Computed values

HSE gives the (10-10) surface of Zr₃PtPd₂Al₃ (P-62m) (6.0 Å thick) (remark: doubtful: it includes the strain energy of another functional's geometry) an E_surf of 2.0 J/m². GGA-PBEsol gives the (1 1 0) surface of BaAg₂SiSe₂Te₂ (Fmm2) (10.9 Å thick) an E_surf of 0.2 J/m². r²SCAN+rVV10 predicts that the (100) surface of Mg2Sn2GeO8 (C2/m) (10.0 Å film) has an E_surf of 1.0 J/m². PET-MAD-S 1.6 (machine-learned potential) gives the (11-20) surface of RbK₂Bi (P-6m2) (6.2 Å thick) an E_surf of 0.2 J/m².